When aqueous [PtCl3(OH)3]²⁻ (octahedral, singlet) is calculated with ωB97M-V/SMD//B3LYP-D4 with no outer waters, the lowest Wiberg bond order from Pt to Cl is 0.44, the highest Wiberg bond order from Pt to Cl is 0.45, the lowest Wiberg bond order from Pt to hydroxide is 0.48 and the highest Wiberg bond order from Pt to hydroxide is 0.49. We ran ωB97M-V/SMD//B3LYP-D4 with no outer waters on aqueous [PtCl3(OH)2(H2O)]⁻ (octahedral, singlet) (remark: a species may have a lower form) and found that its lowest Wiberg bond order from Pt to Cl is 0.45, its highest Wiberg bond order from Pt to Cl is 0.48, its lowest Wiberg bond order from Pt to hydroxide is 0.48, its highest Wiberg bond order from Pt to hydroxide is 0.62 and its Wiberg bond order from Pt to water is 0.26.